First-principles data

Task: estimate the B3LYP-D4/C-PCM with 12 explicit outer waters result for [Al(C3H7NO2)(OH)(H2O)4]2+ in water (octahedral, singlet, ligand bound by 1 carboxyl O, protonated at amine N; ligand, in any protonation state: β-alaninate).
Answer: ⟨r(Al–O_carboxyl)⟩ 1.915 angstrom, ⟨r(Al–OOH)⟩ 1.829 angstrom, mean bond length ⟨Al–Ow⟩ 1.937 angstrom, number of hydrogen bonds donated to outer-sphere water molecules 8 and count of accepted hydrogen bonds from outer-sphere water 3